Computed values

ωB97X-D3(BJ) gives gaseous CaBr2⁺ (doublet, cation of: calcium dibromide) a Ca(center)–Br(ligand) distance of 2.618 angstrom and a Br-Ca-Br bond angle of 67 °.